Calculated properties

the (10-10) P2 Y1 Zr1 surface [R-3m] (11.0 Å thick film) was studied in SOGGA, where its calculated band gap equals 0.00 eV.
Within HSE06, the (010) surface of Sr2CeIrO6 [P21/c] (5.8 Å film) is found to have an ionization energy of 4.75 eV.
Within rVV10, a Co-for-Se substitution (site 2 of 3) in ZrSe3 (zirconium triselenide) [P2_1/m] (sublattice concentration 1/24) (remark: doubtful: the moment doesn't fit the electron count, so bands are partly filled on this k-mesh) is found to have a density of states within about 0.4 eV of the Fermi level of 0.174 states/eV per atom, a spin polarisation near the Fermi level of -15.80 %, a net spin moment of the cell of 1.979 μB and a largest spin moment on one atom of 1.647 μB.
Within MS-PBEl, the (11-20) C1 Mo1 Ti1 surface [R3m] (9.1 Å thick film) is found to have a work function of 3.17 eV.
Within HSE06, a neutral C monovacancy (site 3 of 4) in ordered Sn0.125Si0.875C [C2] (simulation box of 48 atoms) (remark: doubtful: the run may have ended in a false, metastable or unconverged electronic or spin state) is found to have a calculated widest gap near the Fermi level of 1.435 eV, a calculated gap between filled and empty levels of 0.685 eV, a net spin moment of the cell of 2 μB and a largest spin moment on one atom of 0.147 μB.
Within r2SCAN+SOC, the (001) Au1 Pt2 Zn6 surface [C2/m] (15.7 Å thick film) is found to have a calculated band gap of 0.00 eV.
Within BEEF-vdW, the (100) Na2 Rb1 Se4 Ta1 surface [I-42m] (7.5 Å thick film) is found to have a calculated smallest direct gap of 2.148 eV.
Within r²SCAN, Ag1 Ba4 Cu1 O8 [Cmmm] is found to have a density of 6.508 g/cm³, a mean distance to the nearest neighbour of 2.181 Å, a lattice constant a of 5.766 Å, a lattice constant b of 13.01 Å, a lattice constant c of 5.773 Å and a mean distance from Cu to its 6 nearest neighbours of 1.962 Å.
Within HSE06+D3(BJ), a nanosheet of Mo2 Re1 Se6 [Cm] (2 monolayers) is found to have a density of states within about 0.2 eV of the Fermi level of 0.290 states/eV per atom.
Within GGA-PBEsol, a Ni-for-Ga substitution in wurtzite gallium arsenide (sublattice concentration 1/18) (remark: doubtful) is found to have a net spin moment of the cell of 0.250 μB and a largest spin moment on one atom of 0.098 μB.
A Cu-for-Ge substitution (site 2 of 3) in Ge4 La2 Pd3 Zn1 [C222] (sublattice concentration 1/12) was studied in r²SCAN, where its substitution energy equals 0.77 eV.
Within TASK, Al4 Mn1 [I4/m] is found to have a density of states within about 0.2 eV of the Fermi level of 0.465 states/eV per atom, a spin polarisation near the Fermi level of -25.27 % and a largest spin moment on one atom of 3.038 μB.
As1 Sb3 Se8 [Cm] was studied in rev-vdW-DF2, where its hole mass (harmonic mean over directions) equals 0.195 m_e and its energy of mixing from AsSe2 and SbSe2 in the C2/m structure equals 6.652 meV/atom.
Au6 Bi1 In5 [R32] was studied in r2SCAN+SOC, where its formation energy equals -0.25 eV per atom.
Within HSE06, a S-for-O substitution (site 2 of 3) in Mn4 O8 Sn1 [C2/m] (sublattice concentration 1/16) (remark: not the ground state) is found to have a lattice constant a of 10.39 Å, a lattice constant b of 5.640 Å, a lattice constant c of 5.905 Å, a mean distance from the doped site to its 3 nearest neighbours of 2.318 Å and a change in volume per atom of 5.041 %.
Within HSE06, the (100) Ir3 Y1 surface [C2/m] (12.9 Å thick film) is found to have a calculated band gap of 0.00 eV. Experimentally, bulk Ir3 Y1 (R-3m) has a band gap of 0 eV (a metal, no gap).